Calculated properties

At the rev-vdW-DF2 level, substitutional Pd at the Si site 5.4 Å below the Sc-terminated ScSi(010) surface (cell axes ordered c < a < b) (remark: this method missed its lab check on pure metals; run without spin, though it may be magnetic) shows a reaction energy ΔE for host + Pd(s) → Pd-substituted host + Si(s) of 0.52 eV.
According to DD-PBE0 on HSE06 geometries, oxygen in an interstitial position adjacent to a gallium atom occupying a silicon lattice site in 4H-silicon carbide (4H polytype, charge 0, spin 1/2, on the quasi-cubic site of Si, about Cs symmetry, nucleus: Si with 4 C at 1.81 to 1.88 Å, 1.81 Å from the atom with the most spin, mean of 2 alike) (remark: the isotropic part lacks core polarization) has an isotropic hyperfine interaction with the ²⁹Si nucleus of 29.6 MHz and a ²⁹Si anisotropic HFCC A_aniso (A∥ = A_iso + 2A_aniso) of 0.75 MHz.
At the r2SCAN+rVV10 on rev-vdW-DF2 geometries level, an ordered monolayer of the phosphonic acid C12H24F3O3P (R-PO(OH)2 → RPO3H* + ½ H2, R = 12,12,12-trifluorododecyl) on bare Ir(111) (remark: this kind of calculation missed its lab check) shows a molecular areal density of lowest energy per molecule (candidates 3.14, 3.93 and 4.49) of 3.93 molecules/nm².
According to RPBE, a single Ni adatom on Ni(111) at −3% biaxial strain (remark: the same calculation in r2SCAN+rVV10 missed its lab check on metal adatoms) has an energy of adsorption from the free atom (negative for stable adsorption) of -3.118 eV.
At the r2SCAN+rVV10 level, the etch step (*F)(*PF)GaF2 → the surface without it + GaF3(g) (GaF3 leaving; once the site has reacted with 3 F2) on bare GaP(110) surface (surface unit cell of 1.25 nm²) (remark: it's only for a move to another site; the saddle may be that of another motion) shows a Bader charge of the reacting P atom at the transition state of 0.31 e and a Bader charge of the reacting F atom at the transition state of -0.77 e.
According to r2SCAN+rVV10, the Mg_4 cluster on the clean wurtzite ZnO(10-10) surface (most favorable lying-down configuration) (remark: the flat form isn't level) has a shortest Mg-Mg bond length in the cluster of 2.99 Å, a shortest adsorbate–O(surface) distance of 1.97 Å, a cluster-projected net spin moment, Hirshfeld scheme of 0.0 μB and an adhesion energy from a single-point free-cluster reference at the supported geometry (positive if bound) of 7.00 eV.
At the r2SCAN+rVV10 level, the band of the O-H stretch of OH bonded to Si (2 modes per cell) at the reacting site before the step O-H* + Si(nPr)(OMe)3 → O-Si(OMe)3* + C3H8 on OH-terminated amorphous SiO2 (4.1 OH nm⁻²) (1.5 nm² supercell) (remark: one small patch, and a learned potential made the glass) shows an avg. bond length (stretching bonds) of 0.959 Å and an interatomic force constant along the bond axis, from the Cartesian Hessian of 50.8 eV/Å².
According to r2SCAN, Zn on Ga's site next to interstitial H in CuAu-I ordered InGaAs2 (space group P-4m2) (In and Ga in alternate (001) planes (the real alloy is mostly random), charge 0, Cs symmetry, local vibrational mode: the highest of 3, mainly a stretch of As-H) (remark: the neighbours' giving way would lower it by roughly 1%) has a ν_anh(0→1) of the uncoupled mode of 2040 cm-1, a ν_anh(0→2) of 4038 cm-1, an anharmonically corrected fundamental band position after H-to-D exchange of 1462 cm-1, a ν(H)/ν(D) (anharmonic) of 1.395 and a relative anharmonic shift from the harmonic wavenumber of -3.1 %.